{"formula": "ordered ScZrSb₀.₅As₀.₅", "sg": "I4mm, tetragonal", "xc": "DFT (r2SCAN)", "remark": "metallic, and in good metals electrons carry most of the heat", "bulk over shear modulus": 2.00, "longitudinal sound speed [km/s]": 5.06, "transverse sound speed [km/s]": 2.77, "mean sound speed [km/s]": 3.09, "Debye temperature [K]": 331, "minimum lattice thermal conductivity [W/(m K)]": 0.76}
{"formula": "Zr4InGa", "sg": "P4/mcc", "xc": "DFT (r2SCAN)", "nearest neighbours (Ga–Ga) [Å]": 2.78, "nearest neighbours (In–In) [Å]": 2.78, "nearest neighbours (Zr–Ga) [Å]": 2.88}
{"formula": "LiCuSnO₄", "sg": "C2/m, monoclinic", "xc": "DFT (r2SCAN)", "nearest neighbours (Cu–O) [Å]": 1.86, "nearest neighbours (Li–O) [Å]": 1.86, "nearest neighbours (Sn–O) [Å]": 2.02}
{"formula": "HgRu(SO₄)₂", "sg": "P1̄, triclinic", "xc": "DFT (r2SCAN)", "electron density of states mass [m_e]": 7.7, "effective density of conduction states at 300 K [per cm³]": 5.4e+20, "distance to the next conduction band of its spin [eV]": 0.21, "hole mass [m_e]": 4.3, "hole density of states mass [m_e]": 8.0, "effective density of valence states at 300 K [per cm³]": 5.6e+20}
{"formula": "Ta₃FeRu₂", "sg": "Cmmm, orthorhombic", "xc": "DFT (r2SCAN)", "colour CIELAB (L*)": 77, "colour CIELAB (a*)": 0.00, "colour CIELAB (b*)": -1, "colour CIELAB (C*)": 1}
{"formula": "Ba3Au3As2", "sg": "Cmcm", "xc": "r²SCAN+rVV10", "volume [Å³/atom]": 29.4}
{"formula": "La₄In₃Sn", "sg": "I4/mmm, tetragonal", "xc": "DFT (r2SCAN)", "resistivity times mean free path along worst axis [×10⁻¹⁶ Ω m²]": 31.0}
{"formula": "C₂₁H₁₄N₂OS", "sg": "P1̄, triclinic", "xc": "r²SCAN+rVV10 shifted to the HSE06 gap", "refractive index at 589 nm (at 28° from a)": 1.79, "refractive index at 589 nm (at 41° from b)": 1.99, "refractive index at 589 nm (at 40° from c)": 2.04}
{"formula": "NaFeTi₃O₈", "sg": "Cm, monoclinic", "xc": "r²SCAN+U shifted to the HSE06 gap", "onset of direct absorption at 1 per μm [eV]": 3.94, "theoretical onset above band gap [eV]": 0.01, "onset of direct absorption at 10 per μm [eV]": 4.08, "direct absorption at 589 nm [per μm]": 0.00, "efficiency of an ideal solar cell 0.5 μm thick by direct absorption [%]": 0.1}
{"formula": "YAgF₄", "sg": "Pnma, orthorhombic", "xc": "r²SCAN shifted to the HSE06 gap", "refractive index at 589 nm (along a)": 1.65, "refractive index at 589 nm (along b)": 1.65, "refractive index at 589 nm (along c)": 1.64}
{"formula": "La₃Rh₂Pd₂Sn₄", "sg": "Immm, orthorhombic", "xc": "DFT (r2SCAN)", "reflectance (450 nm) [%]": 41, "reflectance (550 nm) [%]": 44, "reflectance (633 nm) [%]": 44, "reflectance (650 nm) [%]": 44}
{"formula": "La₂Cu₇Al", "sg": "P4̄m2, tetragonal", "xc": "DFT (r2SCAN)", "mean Bader basin volume (La) [Å³]": 21.8, "mean Bader basin volume (Cu) [Å³]": 16.9, "mean Bader basin volume (Al) [Å³]": 11.8}